DFT results

When AgRhS2 (P2_1/m) is calculated with the RPA on a reaction (on r2SCAN's orbitals), the reaction energy ΔE for decomposition releasing solid S in the random-phase approximation is 0.42 eV per S atom. We ran the RPA on a reaction (on r2SCAN's orbitals) on ScPS4 (P-1) and found that its reaction energy ΔE for decomposition releasing solid S in the random-phase approximation is 0.39 eV per S atom.